First-principles data

ωB97M-V/SMD//B3LYP-D4 run on the aqueous cleavage of the Ga-P bond of Ga(OH)2(H2O)-PH2 (a cluster model of GaP) by HBr, 3 further explicit waters, etchant at 1 mol/L, its parts already together, a path on which the metal first binds the new group (remark: this method missed its lab check; the vibrations don't confirm a saddle; includes the metal's uptake of water; the metal may hold too few waters) finished: ΔE_elec of TS1 (Ga-Br formation) vs. separated reactants = -85.3 kJ mol⁻¹